First-principles data

HSE06 gives a neutral Ca-on-Pt antisite (site 1 of 2) in hexagonal Pt2Ca (P6_3/mmc) (36-atom supercell) a density of states within about 0.4 eV of the Fermi level of 0.370 states/eV per atom.
HSE06 gives Ni substituting for Au (next to 6 Ga and 3 Sc) in ScAuGa (P31m) (1 in 9) a density of states within about 0.4 eV of the Fermi level of 0.209 states/eV per atom.
HSE06 predicts that an O atom occupying a N lattice site (site 3 of 8) in trigonal NbTaN2 (P3m1) (doped with 12.5% oxygen) has a density of states within about 0.4 eV of the Fermi level of 0.199 states/eV per atom.
vdW-DF-C09 predicts that a Pt atom occupying a Ni lattice site (site 2 of 5) in trigonal Cu2Ni5Co3 (P3m1) (doped with 20% platinum) has a density of states within about 0.4 eV of the Fermi level of 1.077 states/eV per atom, a spin polarisation near the Fermi level of -63.47 %, a net spin moment of the cell of 7.928 μB and a largest spin moment on one atom of 1.738 μB.
MS-PBEl gives a neutral Ga-on-Se antisite (site 1 of 2) in monoclinic GaY6As2Se3 (C2/m) (36-atom supercell) a density of states within about 0.4 eV of the Fermi level of 0.294 states/eV per atom.
HISS predicts that a neutral S-on-Pt antisite (site 2 of 4) in monoclinic Pt4S4Se3Te (Pm) (24-atom supercell) has a density of states within about 0.4 eV of the Fermi level of 0.055 states/eV per atom.
r²SCAN+rVV10 gives Pt substituting for Si in Mn5Si3-type Zr5Si3 (P63/mcm) (1 in 12) a density of states within about 0.4 eV of the Fermi level of 0.581 states/eV per atom.
HSE06 predicts that a neutral As-site vacancy in trigonal AlTi6As2 (P31m) (27-atom supercell) has a density of states within about 0.4 eV of the Fermi level of 0.522 states/eV per atom.
PBEsol gives orthorhombic CoCa2C2N2 (Ibam) a density of states within about 0.4 eV of the Fermi level of 0.293 states/eV per atom.
HSE06 predicts that tetragonal TaTiSb (I4/mmm) has a density of states within about 0.4 eV of the Fermi level of 0.453 states/eV per atom.
r2SCAN predicts that Cd substituting for Ga in Hf4ZnGa (P4/mcc) (1 in 4) has a density of states within about 0.4 eV of the Fermi level of 0.944 states/eV per atom.
PBEsol predicts that rhombohedral SnAl3Sr2 (R-3m) has a density of states within about 0.4 eV of the Fermi level of 0.423 states/eV per atom.
PBEsol gives a neutral C interstitial in Hf4MoC5 (R-3m) (30-atom cell) a density of states within about 0.4 eV of the Fermi level of 0.227 states/eV per atom.
PBEsol gives orthorhombic Cu2Ru10WMo3 (Imm2) a density of states within about 0.4 eV of the Fermi level of 0.779 states/eV per atom, a shear modulus (Hill average) of 152.4 GPa, a Young's modulus (Hill average) of 392.9 GPa, a highest zone-centre vibration of the computed cell of 265.0 cm⁻¹, an energy of mixing from W2Ru5Cu and Mo2Ru5Cu in the Amm2 structure of -0.025 meV/atom and a Poisson's ratio (Hill average) of 0.289.
r²SCAN+rVV10 gives a neutral Nb-site vacancy in monoclinic NbCaSr2O6 (P2_1/c) (40-atom supercell) a density of states within about 0.4 eV of the Fermi level of 0.237 states/eV per atom.
SCAN+rVV10 predicts that a neutral O-site vacancy (site 3 of 3) in tetragonal Sc2Ba3O7 (I4/mmm) (24-atom supercell) has a density of states within about 0.4 eV of the Fermi level of 0.707 states/eV per atom.